{"compound": "ZrN/GaP(100)", "method": "r2SCAN with HSE06 band edges", "remark": "this method failed a lab check: a barrier's change between two contacts on one III–V crystal; this method failed a lab check: a barrier's change between two nitrides or other such compounds on Si or Ge", "barrier height ΦBn [eV]": 1.04, "barrier height ΦBp [eV]": 1.20}